Computed values

With LDA on PBEsol geometries, we obtain for randomly placed Mn atoms on Mo sites in cubic Mo in #229 (12.0 per 100 lattice sites, begun with parallel moments) (remark: from only two cells) a density of states at the Fermi level of 0.81 states/(eV atom).
With LDA on PBEsol geometries, we obtain for randomly placed V atoms on Al sites in cubic RuAl in #221 (2.8 per 100 lattice sites, or 6% of the Al sites) a density of states at the Fermi level of 0.76 states/(eV atom).